Computed values

| Compound | Symmetry | Case | Theory | Remark | Electron band mass [m₀] | measured |
|---|---|---|---|---|---|---|
| rhombohedral CaMgO<sub>2</sub> | R-3m | (11-20)-plane biaxial strain: +1% | DFT-PBE | - | 0.35 | - |
| cubic TiHfPb<sub>2</sub>O<sub>6</sub> | Fm-3m | - | DFT (LDA) | - | 0.75 | - |
| rhombohedral GeZrO<sub>4</sub> | R-3m | at the lattice parameters of HfZrO<sub>4</sub> | DFT-PBEsol | - | 0.49 | - |
| Na2Zn2O3 | P21/c | - | mBJ | - | 0.43 | - |
| cubic Na<sub>6</sub>AsPO<sub>8</sub> | P23 | at p = 2.5 GPa | mBJ | - | 0.74 | - |
| Sc2InAlN4 | P3m1 | - | DFT-PBE | - | 0.25 | - |
| Pb6SSe3Te2 | Pm | -1.5% uniaxial strain along [001] | DFT-PBEsol | doubtful: the gap is so narrow that the bands may be inverted | 0.11 | - |
| tetragonal Nb<sub>2</sub>ScLaO<sub>8</sub> | I-4 | under uniaxial strain of +1.5% in the [001] direction | DFT-PBE | doubtful | 2.11 | - |
| monoclinic SnCdO<sub>3</sub> | C2/m | under uniaxial strain of +2.4% in the [010] direction | DFT-r2SCAN | - | 0.21 | - |
| CaBaZr$_{2}$O$_{6}$ | P4/mmm, tetragonal | - | DFT-PBE | - | 0.51 | - |
| orthorhombic HfSrO<sub>3</sub> | Imma | - | DFT-PBE | - | 0.60 | - |
| Sn2ZrHfO6 | Pmm2 | - | DFT-PBEsol | - | 0.33 | - |
| orthorhombic SiO<sub>2</sub> | Pna2<sub>1</sub> | (001)-plane biaxial strain: +3%, cell clamped out of plane | SCAN | - | 0.56 | SiO2 (amorphous): electron mass = 0.5 m_e (film, tunnelling effective mass, thermally grown thin oxide, Fowler-Nordheim tunnelling) |
| InGaAlP3 | Cm | +1.6% biaxial strain in the (100) plane, other dimensions held | rev-vdW-DF2 | - | 0.11 | - |
| monoclinic ZrGeSiO<sub>6</sub> | P2 | - | DFT-PBE | - | 0.79 | - |
| orthorhombic Mo<sub>3</sub>WS<sub>8</sub> | Pmm2 | (010)-plane biaxial strain: +1% | r2SCAN+rVV10 | - | 0.61 | - |
| rhombohedral AlInSb<sub>2</sub> | R3m | - | DFT-r2SCAN | - | 0.05 | - |
| tetragonal TaScO<sub>4</sub> | P-4m2 | - | DFT-PBE | doubtful | 0.68 | - |
| monoclinic AlGaAsP | Pm | - | optB88-vdW | - | 0.31 | - |
| orthorhombic Sb<sub>2</sub>CO<sub>5</sub> | Imm2 | at p = 1.5 GPa | DFT (LDA) | - | 0.53 | - |
| tetragonal ZrHfGe<sub>2</sub>O<sub>8</sub> | I-4 | (100)-plane biaxial strain: +3% | LAK | - | 0.88 | - |
| GaAl2N3 | Pm | +1% uniaxial strain along [010] | DFT-PBE | - | 0.26 | - |
| orthorhombic Te<sub>2</sub>Ta<sub>2</sub>O<sub>9</sub> | Fdd2 | - | DFT-r2SCAN | - | 0.91 | - |
| Zr2TiGeO8 | Cm | at 15 GPa | LAK | doubtful | 3.28 | - |
| tetragonal SnHfMg<sub>2</sub>O<sub>6</sub> | P4/mmm | - | mBJ | - | 0.39 | - |
| orthorhombic Sn<sub>6</sub>SrN<sub>8</sub> | Imm2 | - | DFT-PBEsol | - | 0.52 | - |
| orthorhombic ZrPb<sub>2</sub>GeO<sub>6</sub> | Pmm2 | - | DFT-PBE | - | 0.75 | - |
| orthorhombic SnHfSrPbO<sub>6</sub> | Pmmm | at the lattice parameters of BaSrHfSnO<sub>6</sub> | DFT-PBE | - | 0.48 | - |
| orthorhombic AlGa<sub>3</sub>As<sub>4</sub> | Pmm2 | (100)-plane biaxial strain: +2% | DFT-PBEsol | - | 0.03 | - |
| tetragonal TiSnBa<sub>2</sub>O<sub>6</sub> | P4/mmm | at p = 8 GPa | DFT-r2SCAN | - | 0.39 | - |
| orthorhombic Mn<sub>4</sub>ZnCdO<sub>8</sub> | F222 | - | DFT-PBEsol | - | 0.92 | - |
| trigonal Zn<sub>2</sub>CdTe<sub>3</sub> | P3m1 | +2% [1-100] uniaxial strain, lateral dimensions fixed | PBEsol+D3 | - | 0.06 | - |